Calculated properties

Within PBE, ordered Sn$_{0.8}$Ge$_{0.2}$S$_{0.6}$Te$_{0.4}$ [R3m] is found to have a unit-cell edge length a of 4.226 Å, a unit-cell parameter c of 52.68 Å, a density of 5.495 g/cm3, a mean NN distance of 2.897 Å, a shortest S nearest-neighbour distance of 2.727 Å and a largest S–ligand distance in the first coordination shell of 3.075 Å.